Simulation summary

SnGe$_2$N$_4$ [P2$_1$/m] by SevenNet-l3i5 (machine-learned potential) → mean atomic volume 14.2 Å^3/atom